Calculated properties

Compound & Space group & Case & Method & Remark & Result \\
\hline
N migration toward the Si/Ti-terminated (210) face of TiSi from just beneath it & - & axes b < c < a, 1.0 N atoms/nm², from its most stable site 2.15 to 4.3 Å deep to that up to 2.15 Å deep & rev-vdW-DF2 & not checked against measurements & E$_a$ (overall, without ZPE) 0.81 eV; ZPE correction to the activation energy -0.01 eV; attempt frequency ν$_0$ (T = 300 °C) 4.7e+12 s⁻¹ \\
wurtzite ZnO & P63mc & Ag on Zn's site next to Mg on Zn's site, charge -1, atom: Mg with 4 O at 1.91 to 1.96 Å, part of the defect & r2SCAN ΔSCF & such values missed their lab check, which had only other elements; the frozen core may make Mg's shifts 10 to 20% too large & Mg 2p core-level binding energy shift relative to substitutional Mg on the Zn site in charge state 0 -0.55 eV; initial-state term of ΔE$_B$(Mg 2p) (reference: Mg on the Zn site, defect charge 0) -0.52 eV; final-state screening term in ΔE$_B$(Mg 2p) relative to Mg_Zn(q = 0) -0.03 eV \\